| compound | space group | case | functional | remark | result |
|---|---|---|---|---|---|
| RuSi | Pm-3m | Ca migration by the vacancy mechanism, on Ru's site, paired with a vacancy of Ru | optB86b-vdW on r2SCAN geometries | not checked against measurements; an upper bound; activation energies built on it missed their lab check | migration barrier (in all three dimensions) 3.32 eV; top of the highest hop in which the guest moves (above the lowest guest-vacancy pair) 1.82 eV |
| reaction Si3H8* + F* → SiH3SiH2SiH2* + HF* on Si-terminated PtSi(011) (axes b < a < c) precovered with 5.1 F per nm² | - | slab cell with a surface area of 1.58 nm² | optB88-vdW//rev-vdW-DF2 | the same calculation in rev-vdW-DF2 missed its lab check on clean surfaces' barriers; it may split as it lands; the surface itself rearranges | activation barrier from the separately adsorbed reactants 2.13 eV |
| the reaction HCN* → CH* + N* on Mo/Si-terminated tetragonal MoSi2(110) | - | - | r2SCAN+rVV10//rev-vdW-DF2 | not checked against measurements | reaction energy (each species adsorbed separately) -1.55 eV |
| aqueous cleavage of the Si-H bond of SiF3-H by F⁻ with NH4⁺ | - | 1 M pre-complexed etchant, +3 explicit H2O, associative route | r2SCAN-D4/SMD//B3LYP-D4 | this method missed its lab check; the change with temperature is unreliable | log10 of the Eyring rate per bond in s⁻¹ (80 °C, 1 mol/L of preassociated etchant) 6.0 |
| CH₂-bridged OSG (SiCOH) with CH₂ at 25% of the bridging sites (modeled as Si₃₂C₁₆O₄₈H₃₂) | - | reaction Si-O + H2S → Si-SH + H-O of one molecule with one Si-O bond, at one Si–O–Si linkage of 135°, 1.64 Å breaking bond selected for a low-energy saddle point, target Si bonded to 3 O and 1 C, leaving O to 2 Si | r2SCAN on r2SCAN+rVV10 geometries | the same calculation in r2SCAN+rVV10 missed its lab check on reaction energies; the glass is a bond-switching model | reaction energy (from the free gas and the empty glass, negative if favourable) 0.96 eV |
| RhCl₃ on Al/Rh-terminated RhAl(110) with 3.0 preadsorbed CH₃CH(CH₂)CH₃ per nm² | - | slab cell with a surface area of 1.01 nm² | r2SCAN+rVV10//rev-vdW-DF2 | the same calculation in rev-vdW-DF2 missed its lab check on clean surfaces; the layer rearranges into a higher form than its reference, and a lower one may exist; an adsorbed state may be short-lived; it may split as it lands | adsorption energy (negative if bound) -4.98 eV; change in adsorption energy from the clean surface (positive if weaker) 0.00 eV |
| α-GaN | - | Ce_Ga defect, 1×10²⁰ cm⁻³ of defects in the +1 charge state, neglecting phonon-carrier scattering | r2SCAN + T-matrix and Boltzmann transport | this method missed its lab check on dopants that give free carriers | mean phonon-defect scattering rate from the mass change alone (1 THz) 0.050 ns⁻¹; mean phonon-defect scattering rate from the mass change alone (1.5 THz) 0.29 ns⁻¹; mean phonon-defect scattering rate from the mass change alone (2 THz) 1.2 ns⁻¹; mean phonon-defect scattering rate from the mass change alone (3 THz) 14 ns⁻¹; mean phonon-defect scattering rate from the mass change alone (4 THz) 74 ns⁻¹; mean phonon-defect scattering rate from the mass change alone (6 THz) 26 ns⁻¹ |
| cubic HfN | Fm-3m | V substituting for Hf at the cation-centred (111) coherent twin boundary | r2SCAN meta-GGA | not checked against measurements | segregation energy (on the site nearest the fault plane, negative if bound) 0.990 eV; segregation energy (on the lowest site near the fault, negative if bound) 0.047 eV; change in the fault energy per 1% of sites (estimated for a dilute random solution) 16.8 mJ/m² |
| amorphous In-Ga-Zn oxide (In:Ga:Zn = 1:2:1) | - | Zn atom (neighbours O at 1.99, 1.99, 2.01 and 2.08 Å; nearest metal Ga at 2.80 Å; 2.92 Å from the defect) at interstitial H (charge +1; as a hydroxyl; nearest metals Ga at 2.5 Å, Ga at 2.5 Å, Zn at 2.9 Å, In at 3.0 Å and In at 4.0 Å) | r2SCAN meta-GGA | such values missed their lab check; a learned potential made the glass; includes a lasting rearrangement of the glass; the sign means little, as η is near 1 | quadrupole coupling C_Q of ⁶⁷Zn -19.4 MHz; field-gradient asymmetry η 0.95 |
| N replacing O near the interface of an amorphous Al₂O₃ layer on amorphous InGaZnO₄ | - | 2.7 Å into the amorphous InGaZnO4 from interface 2, at a site bonded to 1 Ga + 2 In + 1 Zn, Fermi level at the VBM of amorphous InGaZnO4, against N2 molecules and O2 molecules | HSE06 hybrid DFT | one site in one model; not checked against measurements | formation energy (charge 0) 4.65 eV |
| non-crystalline In–Ga–Zn oxide with [In]:[Ga]:[Zn] = 1:3:6 | - | O atom (bonded to 4 Zn; 2.61 Å from the defect) at interstitial H (charge -1; as a hydroxyl; nearest metals Zn at 2.2 Å, Zn at 2.4 Å, Ga at 2.4 Å, Zn at 2.7 Å and Zn at 2.8 Å) | r2SCAN meta-GGA | such values missed their lab check; a learned potential made the glass; metals trap two of the electrons, and in HSE06 such forms are almost never as stable as charge +1; includes a lasting rearrangement of the glass | quadrupole coupling C_Q of ¹⁷O -2.73 MHz; field-gradient asymmetry η 0.28 |
| hexagonal MoC | P-6m2 | solute Zn atoms, element-rich limits at μ_i = μ_i(pure element) or where a vacancy formation energy reaches zero, other compounds neglected | r2SCAN meta-GGA | this method missed its lab check | equilibrium activation energy of diffusion by C vacancies, from its most stable site (Mo-rich) 4.65 eV; equilibrium activation energy of diffusion by C vacancies, from its most stable site (C-rich) 5.93 eV |
| Si(CH₃)F₂–OSiH₃ + H₃O⁺(aq) (Si–O acid hydrolysis, low-k OSG cluster model) | - | explicit solvation by 3 further H2O, 1 mol dm⁻³ etchant, by an associative mechanism | B3LYP-D4/C-PCM | this method missed its lab check; probably too high, as the hydronium must stay beside the bond | Gibbs energy rise at 25 °C (between the two points that set ωB97M-V's barrier) 101.0 kJ/mol |
| o-ZrO₂ (Pca2_1) anion-codoped with N (3.12% of the anion sites) and H (3.12% of the anion sites) | - | Zr₃₂O₆₀N₂H₂ cell at zero stress, most favorable ferroelectric switching path found without constraints in 32 formula units | r2SCAN+rVV10 | not checked against measurements; its saddle is one of uniform reversal | switching barrier 34.2 meV per formula unit |
| AlN(0001) with 8.0 × 10¹⁴ HCl/cm² adsorbed on an initial termination of 75% Al–OH and 25% Al–H₂O | - | 1.00 nm² slab cell | HSE06//r2SCAN+rVV10 | a rebuilt layer, which a real surface needn't reach; the polar slab has an unscreened field; the starting surface has a lower form | shift of the vacuum level from the unmodified surface (against the potential deep in the slab) 1.54 eV |
| diamond cubic Si | Fd-3m | Ga_Si-S_Si pair, charge 0, spin 1/2, about C3v symmetry, nucleus: Ga with 3 Si at 2.38 Å and 1 S at 2.59 Å, part of the defect, 4.0 Å from the atom with the most spin | r2SCAN on HSE06 geometries | probably depends on the cell's size; the isotropic part lacks core polarization; in a test radical the isotropic part was over 25% off the all-electron value | isotropic ⁶⁹Ga hyperfine coupling a 9.17 MHz; axial ⁶⁹Ga hyperfine coupling b (A∥ = a + 2b) 4.81 MHz |
| bare Rh(111) | - | ordered monolayer of the thiol C6H6S (R-SH → RS* + ½ H2, R = phenyl), 4.02 molecules per nm², 2 per cell | BEEF-vdW on rev-vdW-DF2 geometries | not checked against measurements | work function of the uncoated surface 5.36 eV |
| amorphous In-Zn oxide (In:Zn = 1:5) | - | O atom (bonded to 4 Zn; 2.84 Å from the defect) at an O vacancy (charge +2; the missing O was bonded to 1 In and 3 Zn; nearest metals Zn at 2.4 Å, Zn at 2.5 Å, Zn at 2.7 Å, Zn at 3.1 Å and In at 3.1 Å) | r2SCAN meta-GGA | such values missed their lab check; a learned potential made the glass; includes a lasting rearrangement of the glass | quadrupole coupling C_Q of ¹⁷O -2.66 MHz; field-gradient asymmetry η 0.43 |
| tin-doped γ-InSe, R3m, with Sn substituting for 3.12% of the In atoms (5.3×10²⁰ /cm³) | - | bulk layered crystal, periodic array of neutral dopants, site beside 3 Se and 1 In (in its layer's upper half, along z), at the undoped r2SCAN+rVV10 lattice, site symmetry m, no spin-orbit coupling | LAK on r2SCAN+rVV10 geometries | not checked against measurements; another form is close in energy, and other methods may prefer it | shift of the valence band edge on doping (aligned at the host's cores) -0.020 eV; spectral weight kept by the valence band edge 98 %; share of the valence band edge on Sn 0.6 %; spin splitting of the valence band edge (minority minus majority) 0.011 eV |
| non-crystalline In–Ga–Zn oxide with [In]:[Ga]:[Zn] = 1:4:1 | - | Ga atom (neighbours O at 1.92, 1.94, 1.97, 2.00, 2.03 and 2.26 Å; nearest metal Ga at 2.74 Å), melt-quench model no. 8, without defects | r2SCAN meta-GGA | not checked against measurements; a learned potential made the glass | initial-state Ga 1s binding-energy shift (relative to its element's mean in the defect-free film) -0.04 eV |
| Al₂O₃/In₀.₅Ga₀.₅As(001) stack (cation-terminated substrate) | - | Ga dangling bond (backed by two As and one O) with added Cl (charge 0; 0.1 Å into the In0.5Ga0.5As from the interface; nearest its centre are Cl at 1.1 Å, Ga at 1.1 Å and O at 2.6 Å) in a stack | PBEsol on HSE06 geometries | atoms' shifts narrowly missed their lab check; one small model of the interface; the alloy is an ordered stand-in | initial-state Ga 2p binding-energy shift caused by the defect (one atom 1.1 Å from the defect's centre) 0.39 eV; initial-state O 1s binding-energy shift caused by the defect (one atom 2.6 Å from the defect's centre) 0.14 eV; initial-state As 3d binding-energy shift caused by the defect (one atom 2.8 Å from the defect's centre) 0.05 eV; initial-state As 3d binding-energy shift caused by the defect (one atom 3.0 Å from the defect's centre) 0.10 eV; initial-state O 1s binding-energy shift caused by the defect (one atom 3.2 Å from the defect's centre) -0.10 eV; initial-state Al 2p binding-energy shift caused by the defect (one atom 3.4 Å from the defect's centre) 0.04 eV |
| rhombohedral YOF | R-3m | Co on Y's site | DD-RSH-CAM | less sure for a partly filled d or f shell; the carriers may be the host's own; a charge may not be stable; the host's gap may be too wide; this method missed its lab check | transition level above valence band (+3/0) 2.20 eV; transition level below conduction band (+3/0) 6.32 eV; transition level above valence band (-2/-4) 8.08 eV; transition level below conduction band (-2/-4) 0.45 eV |
| O vacancy with added H near the amorphous Al₂O₃/amorphous SiO₂ interface | - | depth in a-Al₂O₃ = 2.6 Å, relative to interface 1 | HSE06 hybrid DFT | one site in one model; a metastable level; the glass itself may hold the carrier; includes a wider rearrangement of the stack; this method missed its lab check | transition level above valence band of amorphous Al2O3 (+1/0) 5.05 eV |
| gas-phase dissociation NbF4(NEtMe)⁻ → NbF3(NEtMe) + F⁻ | - | - | ωB97M-V//ωB97X-D3(BJ) | not checked against measurements | dissociation energy at 0 K 3.57 eV |